Task: estimate the r2SCAN+D3(BJ) result for a neutral Li vacancy (site 1 of 2) in Li2YScSe4 in P2/m (32-atom cell, from the pure elements).
Answer: defect formation energy 3.26 eV